calcium platinum oxide (Ca₂PtO₄) (No. 55), (100) face, t_film = 14.3 Å
functional: SCAN+rVV10
calculated band gap: 0.6 eV

F₂MgMnO₈P₂V (No. 2), neutral Va_{O} (site 4 of 4), relative to the pure elements, supercell of 30 atoms
functional: vdW-DF-cx
remark: doubtful: it includes the strain energy of another functional's geometry
defect formation energy: 4.1 eV

intermetallic V₅RuGa₂ (No. 115), Fe_{V} (site 1 of 2), substituted fraction x = 1/20
functional: r2SCAN
lattice constant a: 4.690 Å
lattice constant c: 4.794 Å
mean distance from the doped site to its 14 nearest neighbours: 2.727 Å
change in volume per atom: -0.914 %

manganese boride (Mn₂B) (No. 140), (101) face, t_film = 6.3 Å
functional: PBEsol
remark: doubtful
surface energy: 4.0 J/m2

6R-S₂Ta (No. 160), Cd_{Ta} (site 2 of 2), substituted fraction x = 1/8
functional: TM
remark: doubtful: it includes the strain energy of another functional's geometry
substitution energy: 4.1 eV

intermetallic ZrBi (No. 198), neutral Bi_{Zr}, 32-site supercell
functional: r2SCAN
largest shift of a host atom: 0.180 Å

intermetallic CaLaY₂Ru (No. 123), neutral Vac_{Y} (site 1 of 2), relative to the pure elements, supercell of 30 atoms
functional: PET-OMAD-S (machine-learned potential)
defect formation energy: 1.6 eV

YFeF6 (Fm-3m), (001) surface, 12.3 Å film
functional: HISS
ionization energy: 10.5 eV

bismuth indium fluoride (BiInF₆) (No. 148), (11-20) face, t_film = 11.7 Å
functional: r2SCAN
electron affinity: 4.1 eV

AsRhS (No. 31)
functional: HSE06
calculated band gap: 0.8 eV
experiment: AsRhS (phase not stated): band gap = 1.2 eV

RhZn2Ga (P63/mmc), (0001) surface, 7.9 Å film
functional: HSE12s
remark: doubtful
density of states within about 0.2 eV of the Fermi level: 0.382 states/eV per atom

LaN₂OTa (No. 11)
functional: PBEsol
energy of formation: -2.0 eV/atom

intermetallic LaRhAl₁₁ (No. 2), neutral Rhᵢ, relative to the pure elements, supercell of 26 atoms
functional: r2SCAN
defect formation energy: -0.6 eV

lanthanum bismuth antimonide (LaBi₂Sb₂) (No. 63), (001) face, t_film = 7.1 Å
functional: LDA
density of states within about 0.2 eV of the Fermi level: 0.560 states/eV per atom

CrNSiTi(11-20) surface (No. 160), t_film = 5.8 Å
functional: HISS
calculated band gap: 0.0 eV

AgCd2AlO4 (I-42m), Zn substituting for Cd, 1 in 8
functional: PBEsol
density of states within about 0.4 eV of the Fermi level: 0.228 states/eV per atom